Calculated properties

Compound & Symmetry & Method & Remark & Energy of formation [eV per atom] \\
\hline
LaBiIn2O6 & Pmn21 & LAK & doubtful: it includes the strain energy of another functional's geometry & -2.29 \\
MgAgInS3 & Cm & r2SCAN & - & -0.92 \\
Ti3GaO6 & R3 & MACE-MPA-0 (machine-learned potential) & - & -2.73 \\
AgCu2Al & P4mm & GAM & doubtful: it includes the strain energy of another functional's geometry & 0.00 \\
Sr3EuMg4Bi8 & Amm2 & PBEsol & - & -0.62 \\
ordered ScZrSe0.5S2.5 & Pm & HSE06 & - & -1.87 \\
RbTe & P-62m & PBEsol & - & -0.81 \\
ordered In0.5Ga0.5S0.5Se0.5 & Pmn21 & SCAN+rVV10 & doubtful: it includes the strain energy of another functional's geometry & -0.61 \\